Simulation summary

At the r2SCANh level, Ga7P4Sb3 [R3m] shows a calculated band gap of 0.2 eV. According to DD-RSH-CAM, MgBeGe2As4 [I-4] has a calculated band gap of 1.2 eV.